Compound, Symmetry, Case, Method, Remark, Result
gas-phase dissociation CoH(chd) → CoH + chd, -, "chd: 1,3-cyclohexadiene", ωB97M-V//ωB97X-D3(BJ), not checked against measurements, dissociation energy at 0 K 1.51 eV
alpha-Al2O3, R-3c, "substitutional copper on the aluminum site (Cu_Al), atoms exchanged with reservoirs of the pure elements", r2SCAN with HSE06 band edges, not checked against measurements, "formation energy with the Fermi level at midgap 6.31 eV; energetically most favorable charge state, Fermi level halfway between VBM and CBM -1 e"